We ran vdW-DF3-opt2 on AlGeS3 (P-31m) (on the lattice of InGeS3) and found that its calculated band gap is 0.96 eV.